Crystal  Space group  Theory  Bulk modulus [GPa]
K₄SeTe  R3̄m  PET-OMat-S (machine-learned potential)  14